Simulation summary

TiSeTe (space group P-6m2), same cell size and shape as MoSeTe by DFT-LDA -> density of states within about 0.2 eV of the Fermi level 0.718 states/eV per atom
CuZr (space group Pm-3m) by DFT (PBEsol) -> density of states within about 0.2 eV of the Fermi level 1.370 states/eV per atom, mean Fermi velocity 2.975 10⁵ m/s
hafnium titanium boride HfTiB<sub>2</sub> (space group Pmc2<sub>1</sub>), ε_[100] = +1%, uniaxial by rSCAN -> density of states within about 0.2 eV of the Fermi level 0.446 states/eV per atom
fcc Sn, ε_[111] = +2.4%, uniaxial by PW91 -> density of states within about 0.2 eV of the Fermi level 0.530 states/eV per atom, mean Fermi velocity 14.84 10⁵ m/s
Ni<sub>6</sub>GaBi intermetallic (space group Pmm2), +1.5% (010) biaxial strain by DFT (PBE) (remark: doubtful) -> density of states within about 0.2 eV of the Fermi level 0.829 states/eV per atom
InAl2As3 (space group P3m1) by DFT (PBE) (remark: doubtful) -> density of states within about 0.2 eV of the Fermi level 0.407 states/eV per atom
VO<sub>2</sub>Br (space group P4/mmm) by DFT (PBE) -> density of states within about 0.2 eV of the Fermi level 0.237 states/eV per atom, mean Fermi velocity 2.810 10⁵ m/s
Zr2AsO (space group R-3m), at 7.5 GPa by LAK (remark: doubtful: the average over energy may be far from the value at the Fermi level itself, and can even change the other way) -> density of states within about 0.2 eV of the Fermi level 0.517 states/eV per atom
B<sub>4</sub>N<sub>3</sub>As (space group Pmm2) by PBE+D4 -> density of states within about 0.2 eV of the Fermi level 0.051 states/eV per atom
hafnium tantalum selenide Hf<sub>2</sub>TaSe<sub>6</sub>, ultrathin sheet, both in-plane lattice constants changed by +1.6% by DFT-LDA -> density of states within about 0.2 eV of the Fermi level 0.359 states/eV per atom
Ag<sub>2</sub>Mn<sub>2</sub>AsSb (space group P4mm) by DFT (PBEsol) -> density of states within about 0.2 eV of the Fermi level 0.375 states/eV per atom, spin polarisation near the Fermi level 5.21 %, largest spin moment on one atom 3.623 μB
In (space group Im-3m) by WC -> density of states within about 0.2 eV of the Fermi level 0.458 states/eV per atom, mean Fermi velocity 15.21 10⁵ m/s
zirconium palladium nickel germanide ZrPd<sub>2</sub>NiGe<sub>4</sub> (space group Pm) by DFT (PBE) -> density of states within about 0.2 eV of the Fermi level 0.500 states/eV per atom
HfSnSe2Te2, sheet by DFT (PBEsol) -> density of states within about 0.2 eV of the Fermi level 0.188 states/eV per atom
TiWCu<sub>3</sub>Ni<sub>3</sub> intermetallic (space group Pmm2) by DFT-LDA -> density of states within about 0.2 eV of the Fermi level 0.861 states/eV per atom
Ni<sub>3</sub>Au<sub>3</sub>Sn<sub>2</sub> intermetallic (space group Pmm2) by optB88-vdW -> density of states within about 0.2 eV of the Fermi level 0.625 states/eV per atom